Simulation summary

compound & space group & case & method & remark & volume [Å³/atom] \\
\hline
Ca$_2$LuPd$_7$P$_3$ & I-4m2 & - & DFT (r2SCAN) & - & 17.4 \\
GaAlSe$_3$ & Cmc2$_1$ & +1% uniaxial deformation along [001] & rev-vdW-DF2 & - & 23.8 \\
In$_4$GaSb$_5$ & R-3m & - & DFT-PBEsol & - & 26.6 \\
VNb & Pmm2 & - & DFT-PBEsol & - & 15.3 \\
UAl$_2$ & Fd-3m & - & AM05 & - & 18.2 \\
In5N2Sb3 & Imm2 & +0.8% uniaxial strain along [010] & DFT (r2SCAN) & - & 23.6 \\
Hg$_2$Cd$_3$Se$_4$Te & Imm2 & (100) in-plane biaxial strain of +2% & DFT-PBEsol & doubtful: it relaxed to a cell whose proportions differ from the given one's by over 8% & 30.3 \\
V3Zn2 & I4/mmm & - & N12 & - & 13.2 \\